Simulation summary

orthorhombic Ga9Pt2Yb3 in No. 71 by r²SCAN => average Bader volume per Yb atom 15.8 Å^3, average Bader volume per Pt atom 22.9 Å^3, average Bader volume per Ga atom 17.5 Å^3
TaPtGa in F-43m by r²SCAN => average Bader volume per Ta atom 14.8 Å^3, average Bader volume per Pt atom 24.7 Å^3, average Bader volume per Ga atom 15.0 Å^3
orthorhombic SnPd3Sc in No. 63 by r²SCAN => average Bader volume per Sc atom 10.3 Å^3, average Bader volume per Pd atom 18.8 Å^3, average Bader volume per Sn atom 17.9 Å^3
FePt12Sn3 in P4/mmm by r²SCAN => average Bader volume per Fe atom 9.6 Å^3, average Bader volume per Pt atom 17.0 Å^3, average Bader volume per Sn atom 13.5 Å^3
orthorhombic InAgCu in No. 62 by r²SCAN => average Bader volume per Cu atom 14.4 Å^3, average Bader volume per Ag atom 17.9 Å^3, average Bader volume per In atom 18.4 Å^3
rhombohedral Au3AgMg4 in No. 166 by r²SCAN => average Bader volume per Mg atom 5.8 Å^3, average Bader volume per Ag atom 25.1 Å^3, average Bader volume per Au atom 30.9 Å^3
Ta4V9 in R-3m by r²SCAN => average Bader volume per Ta atom 18.6 Å^3, average Bader volume per V atom 13.3 Å^3
Ca3Ni3Zn8 in Immm by r²SCAN => average Bader volume per Ca atom 13.5 Å^3, average Bader volume per Ni atom 16.1 Å^3, average Bader volume per Zn atom 18.6 Å^3
orthorhombic Pt2TiHf in No. 38 by r²SCAN => average Bader volume per Hf atom 12.7 Å^3, average Bader volume per Ti atom 10.1 Å^3, average Bader volume per Pt atom 23.6 Å^3
AgIn2S4 in Fd-3m by r²SCAN => average Bader volume per Ag atom 22.0 Å^3, average Bader volume per In atom 15.1 Å^3, average Bader volume per S atom 26.5 Å^3
hexagonal In9Fe2Ba in No. 191 by r²SCAN => average Bader volume per Ba atom 31.3 Å^3, average Bader volume per Fe atom 15.5 Å^3, average Bader volume per In atom 25.7 Å^3
tetragonal Ni2SrSb2 in No. 129 by r²SCAN => average Bader volume per Sr atom 18.4 Å^3, average Bader volume per Ni atom 16.2 Å^3, average Bader volume per Sb atom 26.2 Å^3
YAg2Cl5 in C2/c by r2SCAN+rVV10 => average Bader volume per Ag atom 19.8 Å^3, average Bader volume per Y atom 14.0 Å^3, average Bader volume per Cl atom 29.3 Å^3
cubic ZnNb3 in No. 221 by r²SCAN => average Bader volume per Nb atom 17.2 Å^3, average Bader volume per Zn atom 16.3 Å^3
orthorhombic In3La2Ge3 in No. 47 by r²SCAN => average Bader volume per La atom 22.1 Å^3, average Bader volume per In atom 25.1 Å^3, average Bader volume per Ge atom 25.3 Å^3
hexagonal AlNiZr in No. 189 by r²SCAN => average Bader volume per Zr atom 14.3 Å^3, average Bader volume per Ni atom 22.0 Å^3, average Bader volume per Al atom 11.1 Å^3